Hydrogen replacing oxygen (4-fold site) in orthorhombic perovskite LaYO<sub>3</sub> (substitution level 1/24) was studied in DD-RSH-CAM, where its theoretical widest gap near the Fermi level equals 4.416 eV, its theoretical gap between filled and empty levels equals 2.130 eV, its net spin moment of the cell equals 1 μB and its largest spin moment on one atom equals 0.075 μB.

Ta<sub>4</sub>Ga<sub>2</sub>N in Pbam, orthorhombic was studied in r2SCAN, where its volume equals 15.4 Å³/atom.

Lead replacing gallium in CaMgGa<sub>2</sub> in P4/mmm, tetragonal (substitution level 1/16) was studied in r2SCAN, where its density of states within about 0.4 eV of the Fermi level equals 0.317 states/eV per atom.

Cu<sub>3</sub>Sn(111) in Pm-3m, cubic (t<sub>film</sub> = 6.6 Å) was studied in HSE06 (remark: doubtful), where its work function equals 4.52 eV.